Computed values

HISS predicts that orthorhombic Pd₂Ni (space group Immm) has a DOS within ~0.2 eV of EF of 0.378 states/eV per atom, an electron spin polarization in an energy window around EF of -50.59 % and a largest local spin magnetic moment μ_spin of 1.481 Bohr magnetons.
r²SCAN gives the (110) facet of monoclinic AuAlS₂ (space group P2/c) (15.7 Å thick film) an ionization potential of 6.44 eV.
GGA-PBEsol gives rhombohedral LaNiCu₂ (space group R3m) (remark: without LO-TO splitting) a highest optical phonon frequency at Γ of 252 1/cm.
r²SCAN+D3(BJ) gives NbVSe4 (space group C2/m) a mean atomic volume of 21.6 A^3/atom.